Computed values

At the RPBE level, germanium diffusion in the Rh lattice (remark: the same calculation in r2SCAN missed its lab check) shows a Ge–V pair migration energy (Rh sites) of 1.37 eV.